According to optB88-vdW on rev-vdW-DF2 geometries, an ordered monolayer of the aminosilane C15H35NSi (O-H* + R-SiMe2(NMe2) → O-SiMe2R* + HNMe2, R = undecyl) on (0001) face of beta-Si3N4 covered with 6.0 OH and 6.0 NH per nm² (packing density 2 molecules/nm², 1 per supercell) (remark: not checked against measurements) has an energy of reaction per attached molecule starting from the unfunctionalised substrate and the gas (negative if downhill) of -2.01 eV. According to BEEF-vdW on rev-vdW-DF2 geometries, an ordered monolayer of the alkyne C14H26 (R-C≡CH → RCC* + ½ H2, R = dodecyl) on bare Cu(100) (4.51 molecules per nm², 2 per cell) (remark: not checked against measurements) has an energy of reaction per attached molecule starting from the unfunctionalised substrate and the gas (negative if downhill) of -1.25 eV and a bare-substrate work function of 4.73 eV. According to optB88-vdW on rev-vdW-DF2 geometries, an ordered monolayer of the sulfonic acid C10H5F17O3S (R-SO3H → RSO3* + ½ H2, R = 1H,1H,2H,2H-perfluorodecyl) on bare W(110) surface (packing density 3.54 molecules/nm², 1 per supercell) (remark: not checked against measurements) has an energy of reaction per attached molecule starting from the unfunctionalised substrate and the gas (negative if downhill) of -3.61 eV. At the r2SCAN+rVV10 on rev-vdW-DF2 geometries level, an ordered monolayer of the carboxylic acid C3H6O2 (R-COOH → RCOO* + ½ H2, R = ethyl) on bare Mo(110) surface (packing density 3.58 molecules/nm², 1 per supercell) (remark: not checked against measurements; a carboxylate has bent over, and binds through its carbon too) shows an energy of reaction per attached molecule starting from the unfunctionalised substrate and the gas (negative if downhill) of -2.57 eV. At the optB88-vdW on rev-vdW-DF2 geometries level, an ordered monolayer of the carboxylic acid C12H24O2 (R-COOH → RCOO* + H*, R = undecyl, H* on a surface anion) on bare (001) surface of the monoclinic polymorph of WO3 (packing density 3.69 molecules/nm², 2 per supercell) (remark: not checked against measurements; protons moved, so the layer isn't quite the equation's product) shows an energy of reaction per attached molecule starting from the unfunctionalised substrate and the gas (negative if downhill) of -2.63 eV. According to BEEF-vdW on rev-vdW-DF2 geometries, an ordered monolayer of the carboxylic acid C13H23F3O2 (R-COOH → RCOO* + H*, R = 12,12,12-trifluorododecyl, H* on a surface anion) on pristine (0001) face of the α polymorph of Al2O3 (packing density 2.56 molecules/nm², 1 per supercell) (remark: not checked against measurements) has an energy of reaction per attached molecule starting from the unfunctionalised substrate and the gas (negative if downhill) of -3.00 eV. According to r2SCAN+rVV10 on rev-vdW-DF2 geometries, an ordered monolayer of the alkene C6H12 (Si-H* + R-CH=CH2 → Si-CH2CH2R*, R = butyl) on Si(111) surface whose outermost atoms are each bonded to one terminal H (packing density 3.13 molecules/nm², 2 per supercell) (remark: not checked against measurements) has an energy of reaction per attached molecule starting from the unfunctionalised substrate and the gas (negative if downhill) of -1.71 eV. At the BEEF-vdW on rev-vdW-DF2 geometries level, an ordered monolayer of the thiol C18H38S (R-SH → RS* + H*, R = octadecyl, H* on a surface anion) on bare wurtzite ZnO(10-10) (packing density 4.47 molecules/nm², 3 per supercell) (remark: not checked against measurements) shows an energy of reaction per attached molecule starting from the unfunctionalised substrate and the gas (negative if downhill) of -2.56 eV. At the r2SCAN+rVV10 on rev-vdW-DF2 geometries level, an ordered monolayer of the phosphonic acid C11H25O3P (R-PO(OH)2 → RPO3H* + ½ H2, R = undecyl) on bare TiN(100) (3.2 molecules per nm², 2 per cell) (remark: not checked against measurements) shows an energy of reaction per attached molecule starting from the unfunctionalised substrate and the gas (negative if downhill) of -4.18 eV and a bare-substrate work function of 2.79 eV. At the rev-vdW-DF2 level, an ordered monolayer of the phosphonic acid C6H6F9O3P (R-PO(OH)2 → RPO3H* + H*, R = 1H,1H,2H,2H-perfluorohexyl, H* on a surface anion) on adsorbate-free Cu2O(111) (packing density 3.23 molecules/nm², 1 per supercell) (remark: not checked against measurements; a non-stoichiometric surface may be more stable; includes a rearrangement of the surface) shows an energy of reaction per attached molecule starting from the unfunctionalised substrate and the gas (negative if downhill) of -2.64 eV and a ΔE_rxn per unit area (vs uncoated surface + gas, negative if exothermic) of -8.5 eV/nm². According to rev-vdW-DF2, an ordered monolayer of the thiol C10H5F17S (R-SH → RS* + H*, R = 1H,1H,2H,2H-perfluorodecyl, H* on a surface anion) on clean TiO2 anatase (101) (packing density 2.58 molecules/nm², 1 per supercell) (remark: not checked against measurements; protons moved, so the layer isn't quite the equation's product) has an energy of reaction per attached molecule starting from the unfunctionalised substrate and the gas (negative if downhill) of -1.51 eV and a ΔE_rxn per unit area (vs uncoated surface + gas, negative if exothermic) of -3.9 eV/nm². According to optB88-vdW on rev-vdW-DF2 geometries, an ordered monolayer of the phosphonic acid C8H19O3P (R-PO(OH)2 → RPO3* + H2, R = octyl) on bare Ru(0001) surface (packing density 3.17 molecules/nm², 1 per supercell) (remark: not checked against measurements) has an energy of reaction per attached molecule starting from the unfunctionalised substrate and the gas (negative if downhill) of -2.68 eV. At the BEEF-vdW on rev-vdW-DF2 geometries level, an ordered monolayer of the phosphonic acid C8H19O3P (R-PO(OH)2 → RPO3H* + ½ H2, R = octyl) on bare Ta(110) surface (packing density 4.35 molecules/nm², 1 per supercell) (remark: not checked against measurements) shows an energy of reaction per attached molecule starting from the unfunctionalised substrate and the gas (negative if downhill) of -3.25 eV and a bare-substrate work function of 5.01 eV. According to BEEF-vdW on rev-vdW-DF2 geometries, an ordered monolayer of the phosphonic acid C11H25O3P (R-PO(OH)2 → RPO3H* + H*, R = undecyl, H* on a surface anion) on bare monoclinic ZrO2(-111) (2.25 molecules per nm², 1 per cell) (remark: not checked against measurements; protons moved, so the layer isn't quite the equation's product) has an energy of reaction per attached molecule starting from the unfunctionalised substrate and the gas (negative if downhill) of -3.40 eV. According to BEEF-vdW on rev-vdW-DF2 geometries, an ordered monolayer of the alkyne C8H6 (Ge-H* + R-C≡CH → Ge-CH=CHR*, R = phenyl) on H:Ge(100)-(2×1) with one Ge–H bond per dimer atom (packing density 3.13 molecules/nm², 2 per supercell) (remark: not checked against measurements) has an energy of reaction per attached molecule starting from the unfunctionalised substrate and the gas (negative if downhill) of -2.01 eV. At the r2SCAN+rVV10 on rev-vdW-DF2 geometries level, an ordered monolayer of the aminosilane C16H37NSi (O-H* + R-SiMe2(NMe2) → O-SiMe2R* + HNMe2, R = dodecyl) on α-SiO2(0001) (quartz) bearing 9.7 geminal Si-OH groups per nm² (packing density 1.95 molecules/nm², 2 per supercell) (remark: not checked against measurements) shows an energy of reaction per attached molecule starting from the unfunctionalised substrate and the gas (negative if downhill) of -1.37 eV. According to r2SCAN+rVV10 on rev-vdW-DF2 geometries, an ordered monolayer of the aminosilane C22H49NSi (O-H* + R-SiMe2(NMe2) → O-SiMe2R* + HNMe2, R = octadecyl) on 4H-SiC(0001), with one OH on each top Si atom (packing density 2.44 molecules/nm², 1 per supercell) (remark: not checked against measurements; on the hexagonally stacked one of this polytype's two terraces) has an energy of reaction per attached molecule starting from the unfunctionalised substrate and the gas (negative if downhill) of -1.49 eV. According to BEEF-vdW on rev-vdW-DF2 geometries, an ordered monolayer of the carboxylic acid C12H24O2 (R-COOH → RCOO* + H*, R = undecyl, H* on a surface anion) on bare (001) surface of the monoclinic polymorph of HfO2 (packing density 2.53 molecules/nm², 2 per supercell) (remark: not checked against measurements; includes a rearrangement of the surface) has an energy of reaction per attached molecule starting from the unfunctionalised substrate and the gas (negative if downhill) of -2.70 eV. At the BEEF-vdW on rev-vdW-DF2 geometries level, an ordered monolayer of the phosphonic acid C6H7O3P (R-PO(OH)2 → RPO3H* + ½ H2, R = phenyl) on bare Au(111) surface (packing density 3.43 molecules/nm², 1 per supercell) (remark: not checked against measurements; without the herringbone reconstruction) shows an energy of reaction per attached molecule starting from the unfunctionalised substrate and the gas (negative if downhill) of -0.26 eV and a bare-substrate work function of 5.35 eV. At the r2SCAN+rVV10 on rev-vdW-DF2 geometries level, an ordered monolayer of the amine C12H27N (R-NH2 → RNH2*, R = dodecyl) on bare Co(0001) (4.76 molecules per nm², 1 per cell) (remark: not checked against measurements) shows an energy of reaction per attached molecule starting from the unfunctionalised substrate and the gas (negative if downhill) of -1.73 eV and a bare-substrate work function of 5.12 eV. According to optB88-vdW on rev-vdW-DF2 geometries, an ordered monolayer of the thiol C12H26S (R-SH → RS* + ½ H2, R = dodecyl) on bare Pt(111) surface (packing density 3.75 molecules/nm², 1 per supercell) (remark: not checked against measurements) has an energy of reaction per attached molecule starting from the unfunctionalised substrate and the gas (negative if downhill) of -2.87 eV.